We ran HSE06 ΔSCF on r²SCAN geometries on the B_{Mg}–Hᵢ center in periclase (magnesium oxide) (charge 0, atom: O with 5 Mg at 1.95 to 2.07 Å, 2.1 Å from the defect) (remark: such values missed their lab check) and found that its O 1s core-level binding energy shift from the defect-free crystal is -0.92 eV. We ran GGA-PBEsol on beryllium-doped wurtzite ZnO (8.33% of cation sites) ((0001) film at -3% biaxial strain, one quasi-random Zn44Be4O48 cell) (remark: not checked against measurements) and found that its low-frequency dielectric constant for E ⊥ c, clamped cell is 9.21 and its static dielectric tensor component ε33 at fixed strain is 9.92. We ran r²SCAN on an In atom (bonded to 5 O; 3.62 Å from the defect) at interstitial H (charge +1; as a hydroxyl; nearest metals In at 2.5 Å, In at 2.7 Å, In at 2.7 Å, Ga at 2.7 Å and Ga at 2.8 Å) in non-crystalline InGaZnO₄ (remark: such values missed their lab check, which had only other elements; a learned potential made the glass) and found that its ¹¹⁵In quadrupole coupling C_Q (eQV_zz/h) is 204 MHz and its EFG asymmetry parameter η is 0.71. When a Ga atom (bonded to 4 O at 1.82 to 1.87 Å) in amorphous mixed oxide of indium, gallium and zinc in the atomic proportions 2:1:1 (defect-free, quenched sample 2) is calculated with r²SCAN with semicore states (remark: such values missed their lab check; a learned potential made the glass), the ⁷¹Ga C_Q is -12.8 MHz. When Auᵢ in zincblende aluminum arsenide (space group F4̄3m) is calculated with HSE (remark: a lower state may be missing; a charge may not be stable; this method missed its lab check on levels), the ZPL energy for hole capture by the 0 charge state is 1.64 eV, the relaxation energy for hole capture in charge state 0 is 0.36 eV, the mean energy of the phonons coupled to hole capture by a centre of charge 0 is 27 meV, the ΔEb (classical, nonradiative hole capture, q = 0) is 1.15 eV, the peak emission energy Eem for hole capture at charge 0 (if radiative) is 1.28 eV and the emission bandwidth at 300 K for hole capture by a center of charge 0 is 0.33 eV. We ran RPBE at r²SCAN's lattice on the Au_{Si}–N_{Si} center in diamond cubic silicon (charge -1, Cs symmetry, local vibrational mode: the highest of 2) and found that its harmonic frequency calculated in the 64-atom host supercell with one k-point is 628 cm^-1. When N substituting for one Rh atom 2.2 Å beneath the stepped Rh(211) surface (N relaxes off the site) is calculated with RPBE on rescaled rev-vdW-DF2 geometries (remark: the same calculation in rev-vdW-DF2 missed its lab check on pure metals; metastable, as a structure with a displaced host atom lies lower), the ΔE_sub (N from NH₃(g) − 3/2 H₂(g), Rh to Rh(s)) is 2.00 eV and the energy of segregation from the corresponding site 4.5 Å deep to this site (negative if favorable) is -1.70 eV. We ran rev-vdW-DF2 on the reaction Al(C2H5)2Cl* → Al(C2H5)Cl* + C2H5* on Al/Rh-terminated RhAl(110) (remark: this method puts whole depositions too far uphill) and found that its surface reaction energy ΔE, each adsorbate in its own cell is -0.12 eV. We ran r²SCAN-D4/SMD//B3LYP-D4 on the cleavage of the Si–Si bond in the Si cluster model SiH₂(OH)-SiF₃ by aqueous OH⁻ (3 further explicit waters, etchant at 1 mol/L, an alternative to the lowest path found, direct path with no adduct) (remark: this method missed its lab check) and found that its overall free-energy barrier ΔG‡ (25 °C, largest climb from the reactants or any earlier minimum) is 50.2 kJ mol⁻¹. We ran HSE on In_{Ga} in cubic gallium antimonide (with the pure elements as reservoirs) (remark: an unsure finite-size correction; not checked against measurements) and found that its defect formation energy at mid-gap is 0.26 eV, its equilibrium charge state for a mid-gap Fermi level is 0.00 e and its formation energy at the VBM for charge state 0 is 0.26 eV. When the gas-phase dissociation Co(CO)(NO)(OH2) → Co(NO)(OH2) + CO is calculated with B2GP-PLYP-D3(BJ)//ωB97X-D3(BJ) (remark: not checked against measurements), the bond dissociation energy D_0 is 1.41 eV. When the reaction Sc* + 3 F* + 2 H(Me2amd)(g) → Sc vacancy + ScF(Me2amd)2(g) + 2 HF(g) (Me2amd = N,N'-dimethylacetamidinate) at a top Sc atom (originally bonded to 5 F) on ScF3(100) at its fivefold site (1.62 nm² cell) is calculated with HSE06-D3(BJ)//r²SCAN+rVV10 (remark: r2SCAN+rVV10 missed its lab check on which materials etch; the vacancy's form may be peculiar to r2SCAN+rVV10), the overall ΔE per removed atom is 6.10 eV. When the aqueous half-reaction [CeF3(H2O)5]⁺ + e⁻ ⇌ [CeF3(H2O)3] + 2 H2O is calculated with r²SCAN-D4/SMD//B3LYP-D4 with 12 explicit outer waters (remark: the method's mean absolute error on like measurements is 0.30 V; Ce's f orbital was held fixed, which can move it by several kJ/mol), the standard electrode potential vs SHE is 0.21 V. We ran PBEsol + Boltzmann transport with a constant mean free path on IrLuSi (space group Pnma) (r2SCAN structure, axes b < a < c) (remark: not checked against measurements) and found that its transverse ordinary magnetoresistance Δρ/ρ0 (three-axis mean, B × mean free path = 100 T·nm) is 0.50 %, its transverse ordinary magnetoresistance Δρ/ρ0 (three-axis mean, B × mean free path = 1000 T·nm) is 25 %, its ordinary (orbital) longitudinal magnetoresistance averaged over three axes at a field–mean-free-path product of 100 T nm is 0.26 % and its ordinary (orbital) longitudinal magnetoresistance averaged over three axes at a field–mean-free-path product of 1000 T nm is 10 %. We ran harmonic transition-state theory on optB88-vdW//rev-vdW-DF2 on the surface reaction H₂O* → OH* + H* over Ru(101̄5) in the presence of 1.8 adsorbed acac groups per nm² (1.69 nm² cell, acac: acetylacetonate) (remark: the same calculation in rev-vdW-DF2 missed its lab check on clean surfaces' barriers; the barrier may be far too high, as the path may not begin at the reactant's lowest pose; any barrier to entering the layer is left out) and found that its log10(reaction probability per collision from the gas) at 300 °C, site blocking by the layer ignored is -1.0. When YSi (yttrium monosilicide) (space group Cmcm) (stoichiometric crystal) is calculated with r²SCAN + transition-state theory with r²SCAN vibrations (remark: this method missed its lab check on diffusion in compounds; a lower path may exist), the local Arrhenius slope at 300 °C, as an activation energy, of the net-transport (not tracer) diffusivity of Si in the a direction is 4.41 eV, the log₁₀(Da / cm² s⁻¹) for net Si transport at 100 °C (non-tracer) is -59.4, the log₁₀(Da / cm² s⁻¹) for net Si transport at 300 °C (non-tracer) is -38.7, the log₁₀(Da / cm² s⁻¹) for net Si transport at 400 °C (non-tracer) is -32.9, the a-axis diffusion prefactor D0 for net transport of silicon, not tracer is 1 cm²/s and the Va of D_Si parallel to the a-axis (net-transport diffusivity, not tracer) is 0.20 atomic volumes.